Computed values

Q: What does r²SCAN give for Hf3ZrSi4 [Pm]?
A: The average partial charge on hafnium by Bader partitioning is 1.37 e, the average partial charge on zirconium by Bader partitioning is 1.35 e and the average partial charge on silicon by Bader partitioning is -1.36 e.

Task: estimate the r²SCAN+rVV10 result for Ca2SnBi4 [I4/mmm].
Answer: average partial charge on calcium by Bader partitioning 1.38 e, average partial charge on tin by Bader partitioning -0.25 e and average partial charge on bismuth by Bader partitioning -0.63 e

Task: estimate the r²SCAN result for Ag10O13Si4 [P-1, No. 2].
Answer: average partial charge on silver by Bader partitioning 0.62 e, average partial charge on silicon by Bader partitioning 3.31 e and average partial charge on oxygen by Bader partitioning -1.50 e

Task: estimate the r²SCAN result for Sc2Ni3B6 [Cmmm].
Answer: average partial charge on scandium by Bader partitioning 1.73 e, average partial charge on nickel by Bader partitioning -0.16 e and average partial charge on boron by Bader partitioning -0.50 e

Task: estimate the r²SCAN+U result for AlCsCuF6 [Imma, No. 74].
Answer: average partial charge on cesium by Bader partitioning 0.95 e, average partial charge on copper by Bader partitioning 1.48 e, average partial charge on aluminum by Bader partitioning 2.64 e and average partial charge on fluorine by Bader partitioning -0.85 e

Q: What does r²SCAN give for Cr6V5W [Cmmm, No. 65]?
A: The average partial charge on vanadium by Bader partitioning is 0.52 e, the average partial charge on tungsten by Bader partitioning is -0.81 e and the average partial charge on chromium by Bader partitioning is -0.30 e.

Task: estimate the r²SCAN result for Ir2Ru3V3 [Pmmm, No. 47].
Answer: average partial charge on vanadium by Bader partitioning 1.19 e, average partial charge on ruthenium by Bader partitioning -0.40 e and average partial charge on iridium by Bader partitioning -1.18 e

Q: What does r²SCAN give for TiPtAl [P-62c]?
A: The average partial charge on titanium by Bader partitioning is 1.52 e, the average partial charge on platinum by Bader partitioning is -3.26 e and the average partial charge on aluminum by Bader partitioning is 1.75 e.

Q: What does r²SCAN give for AlIr2Y2 [C2/c, No. 15]?
A: The average partial charge on yttrium by Bader partitioning is 1.69 e, the average partial charge on iridium by Bader partitioning is -2.43 e and the average partial charge on aluminum by Bader partitioning is 1.48 e.

Q: What does r²SCAN give for Ni2Ti2Zr [P4/mbm, No. 127]?
A: The average partial charge on zirconium by Bader partitioning is 0.73 e, the average partial charge on titanium by Bader partitioning is 1.20 e and the average partial charge on nickel by Bader partitioning is -1.56 e.

Q: What does r²SCAN give for Cs2HfMo3O12 [C2/c, No. 15]?
A: The average partial charge on cesium by Bader partitioning is 0.92 e, the average partial charge on hafnium by Bader partitioning is 2.80 e, the average partial charge on molybdenum by Bader partitioning is 2.72 e and the average partial charge on oxygen by Bader partitioning is -1.07 e.

Task: estimate the r²SCAN result for AgScSe2 [Cm, No. 8].
Answer: average partial charge on silver by Bader partitioning 0.34 e, average partial charge on scandium by Bader partitioning 1.81 e and average partial charge on selenium by Bader partitioning -1.07 e

Task: estimate the r²SCAN+rVV10 result for germanium(II) sulfide (GeS) [P4/nmm, No. 129].
Answer: average partial charge on germanium by Bader partitioning 0.90 e and average partial charge on sulfur by Bader partitioning -0.90 e

Task: estimate the r²SCAN result for BaMg2RhZn [P4/mmm, No. 123].
Answer: average partial charge on barium by Bader partitioning 1.11 e, average partial charge on magnesium by Bader partitioning 1.19 e, average partial charge on rhodium by Bader partitioning -3.25 e and average partial charge on zinc by Bader partitioning -0.24 e

Q: What does r²SCAN give for Pd4Se8Sn [F-43m, No. 216]?
A: The average partial charge on palladium by Bader partitioning is 0.30 e, the average partial charge on tin by Bader partitioning is 1.04 e and the average partial charge on selenium by Bader partitioning is -0.28 e.

Task: estimate the r²SCAN result for NpO6YZn [P-31c, No. 163].
Answer: average partial charge on yttrium by Bader partitioning 2.33 e, average partial charge on zinc by Bader partitioning 1.40 e, average partial charge on neptunium by Bader partitioning 2.93 e and average partial charge on oxygen by Bader partitioning -1.11 e